Computed values

DFT-r2SCAN run on FrZnAs (P63/mmc) finished: calculated maximum gap around the Fermi energy = 0.414 eV, calculated HOMO-LUMO gap = 0.414 eV
DFT-PBEsol run on Sc4ZnN3 (P63/mmc) finished: enthalpy of formation = -1.60 eV/atom
DFT-HSE06 run on skutterudite LaRu4As12, Sn_As defect, 1 of 24 replaced finished: D(E) averaged from about 0.4 eV below to about 0.4 eV above E_F = 0.247 states/eV per atom
DFT-HSE06 run on CaNiGa6 (P4/mmm), Al substituting for Ga (9-fold site), 1 in 24 finished: substitution energy E_sub = -0.15 eV
DFT-HSE06 run on Au8Al(101) surface (I4/mmm), 14.4 Å thick (remark: doubtful: it includes the strain energy of another functional's geometry) finished: specific surface energy = 0.99 J/m2
DFT (LDA) run on Ca2BiS(11-20) surface (R-3m), 6.0 Å thick (remark: doubtful: it includes the strain energy of another functional's geometry) finished: specific surface energy = 0.83 J/m2
PET-OMat-S (machine-learned potential) run on Ba3Ti2SnO9 (Cmm2), neutral Ba_Ti defect, 30-site supercell, all Δμ = 0 relative to the elemental phases finished: E_form = 8.05 eV
rVV10 run on Ti6PdIn (Pm-3), Au_Pd defect, 1 of 4 replaced finished: substitution energy E_sub = -0.16 eV